MS1 run on Ta5HfC6 [P-3m1], neutral Ta vacancy (VTa) (site 2 of 3), 48-atom cell, chemical potentials of the pure elements (remark: doubtful: it includes the strain energy of another functional's geometry) finished: formation energy = 4.01 eV
hybrid DFT (HSE06) run on Mg2HfO4 [C2/m], (010) surface, 8.2 Å film finished: ionization energy = 5.31 eV
DFT-PBEsol run on IrNb(001) [P21/m], 9.8 Å thick finished: work function = 4.09 eV
mBEEF run on pentaniobium trisilicide (Nb5Si3) [Fmmm] finished: density of states within about 0.4 eV of the Fermi level = 0.394 states/eV per atom
r2SCAN+SOC run on SnHfSc [P4/nmm] (remark: doubtful: it includes the strain energy of another functional's geometry) finished: formation energy = -0.57 eV per atom
N12 run on Cu2AgO4 [C2/c], Pt incorporated on the Cu sublattice (PtCu), substituted fraction x = 1/8 finished: density of states within about 0.4 eV of the Fermi level = 0.415 states/eV per atom
HISS run on IrV2WO8(010) [Imm2], 9.9 Å thick finished: calculated band gap = 0.00 eV
DFT-PBEsol run on BiRuPb2O6(001) [P21/c], 12.5 Å thick (remark: not the ground state) finished: density of states within about 0.2 eV of the Fermi level = 0.366 states/eV per atom, spin polarisation near the Fermi level = 7.13 %, largest spin moment on one atom = 1.364 μB
PBEsol+SOC run on Ga3Al4BN8 [Cm], neutral Al vacancy (site 2 of 3), 32-atom cell finished: net spin moment of the cell = 1.001 μB, largest spin moment on one atom = 0.363 μB, largest orbital moment on one atom, in size = 0.000 μB
PBEsol+SOC run on NbCoNiAl [F-43m] finished: density of states within about 0.2 eV of the Fermi level = 0.994 states/eV per atom, largest spin moment on one atom = 0.549 μB, largest orbital moment on one atom, in size = 0.027 μB
r2SCAN+D3(BJ) run on SnW2S4Se2 [Cm], 2D slab, 1-layer (remark: doubtful) finished: electron affinity = 5.13 eV
DFT (r2SCAN) run on Sn3Ge4 [P-1], Sb incorporated on the Sn sublattice (SbSn) (site 3 of 3), substituted fraction x = 1/12 (remark: doubtful) finished: substitution energy = 0.59 eV
DFT-PBEsol run on CrTi2ZrN4 [R3m], (11-20) surface, 4.6 Å film finished: calculated band gap = 0.00 eV
TM run on InPd5Sc6 [C2/m], neutral Pd vacancy (VPd) (site 3 of 3), periodic cell with 24 atoms finished: density of states within about 0.4 eV of the Fermi level = 0.746 states/eV per atom
DFT (LDA) run on La2GeI2 [R-3m], 2D slab, thickness of 3 layers finished: electron affinity = 4.87 eV
DFT-PBEsol run on Heusler Co2MnGe, Al incorporated on the Ge sublattice (AlGe), substituted fraction x = 1/8 finished: density of states within about 0.4 eV of the Fermi level = 0.412 states/eV per atom, spin polarisation near the Fermi level = 68.79 %, net spin moment of the cell = 39 μB, largest spin moment on one atom = 2.945 μB